DFT results

With rVV10, we obtain for tetragonal CHN (at a pressure of 0.5 GPa) (remark: without LO-TO splitting) an ω<sub>max</sub>(Γ) of 3135 cm-1.
Calculations on K<sub>3</sub>NbSe<sub>2</sub>Te<sub>2</sub> (space group Fmm2) with PET-OMat-S (machine-learned potential) (remark: without LO-TO splitting) yield an ω<sub>max</sub>(Γ) of 310 cm-1.
Calculations on Pt<sub>5</sub>Zn intermetallic (space group P4/mmm) with HSEsol (remark: without LO-TO splitting) yield an ω<sub>max</sub>(Γ) of 219 cm-1.
With MACE-MPA-0 (machine-learned potential), we obtain for Cd<sub>2</sub>GeSe<sub>4</sub> (space group I-42m) (remark: without LO-TO splitting) an ω<sub>max</sub>(Γ) of 242 cm-1.
With MACE-MPA-0 (machine-learned potential), we obtain for Sc<sub>4</sub>Al<sub>2</sub>O (scandium aluminum oxide) (space group I4/mmm) (remark: without LO-TO splitting) an ω<sub>max</sub>(Γ) of 470 cm-1.
Calculations on CsMnNiCl6 (space group P312) with MACE-MPA-0 (machine-learned potential) (remark: without LO-TO splitting) yield an ω<sub>max</sub>(Γ) of 267 cm-1.
With MACE-MPA-0 (machine-learned potential), we obtain for MgLaAlO<sub>4</sub> (magnesium lanthanum aluminum oxide) (space group Aem2) (remark: without LO-TO splitting) an ω<sub>max</sub>(Γ) of 754 cm-1.
With PET-OMat-S (machine-learned potential), we obtain for ordered PbS<sub>0.625</sub>Se<sub>0.375</sub> (space group Cm) (Cm atomic arrangement with 42% mixed pairs) (remark: without LO-TO splitting) an ω<sub>max</sub>(Γ) of 208 cm-1.